First-principles data

Calculations on Ge(OH)Br (P-1, triclinic) with an optimally tuned hybrid with spin-orbit coupling yield a calculated VBM–CBM gap of 4.52 eV. Calculations on SrNi2Si (Pmmn, orthorhombic) with r2SCAN+rVV10 yield a ρ of 5.34 g/cm³, an E_hull (compound itself excluded from the hull) of -46 meV per atom, an energy of cohesion of 4.64 eV atom⁻¹ and a N(E_F) of 0.31 per eV per atom.